{"formula": "Ag2Al2Ba", "sg": "#129", "case": "(100) slab, 4.6 Å slab", "xc": "WC", "density of states within about 0.2 eV of the Fermi energy [states/eV per atom]": 0.563}
{"formula": "As2NaO7Sc", "sg": "#5", "case": "point defect Vac(O)^{×} (site 1 of 4), pure-element reservoirs, 33-atom supercell", "xc": "GGA-PBEsol", "formation enthalpy [eV]": 2.81}